Computed values

r2SCAN predicts that hexagonal Ti-Fe-Cu-Al compound Ti<sub>3</sub>FeCu<sub>2</sub>Al<sub>3</sub> (P-62m) has an average partial charge on titanium by Bader partitioning of 1.13 e, an average partial charge on iron by Bader partitioning of -2.00 e, an average partial charge on copper by Bader partitioning of -1.44 e and an average partial charge on aluminum by Bader partitioning of 0.50 e.